DFT results

- tetragonal La-Pd-Pb compound La₂Pd₂Pb in #127, Pt substituting for Pd (Pt_{Pd}), sublattice concentration 1/12: HSE density of states within about 0.4 eV of the Fermi level 0.466 states/eV per atom
- rhombohedral yttrium molybdenum selenide YMo₆Se₈ in #148, neutral Y interstitial (Yᵢ), 30-site supercell: TM density of states within about 0.4 eV of the Fermi level 0.228 states/eV per atom